DFT results

Compound	Space group	Method	avg. distance from Au to its 9 NNs [Å]
Y8CoAu2	C2/m	r²SCAN	3.142